First-principles data

Compound & Symmetry & Case & Method & Result \\
\hline
TaNbRu5Co & Immm & +1.5% uniaxial strain along [100] & PBE & cell length a 5.542 Å; lattice constant b 5.466 Å; unit-cell edge length c 7.643 Å; D$_{calc}$ 12.02 g/cm^3; average distance from each atom to its closest neighbor 2.727 Å; minimum distance from Ta to its nearest neighbors 2.727 Å \\
Ti7CN6 & R-3m & - & PET-OMat-S (machine-learned potential) & G$_H$ 161.1 GPa; aggregate Young's modulus Y (VRH) 403.1 GPa; elastic tensor component C$_{11}$ 480.2 GPa; elastic tensor component C$_{12}$ 158.9 GPa; elastic tensor component C$_{13}$ 172.0 GPa; elastic tensor component C$_{33}$ 461.7 GPa \\
Ga2SeS & - & sheet, +0.5% biaxial strain in its plane & PET-OMAD-S (machine-learned potential) & energy difference ΔE with respect to the unstrained lattice 0.420 meV per atom; average in-plane stress (tensile positive) 0.459 N/m \\
cubic SrTiO3 & Pm-3m & -2.4% uniaxial strain along [111] & SevenNet-0 (machine-learned potential) & energy difference ΔE with respect to the unstrained lattice 5.547 meV per atom; uniaxial stress (tension positive) -6.058 GPa \\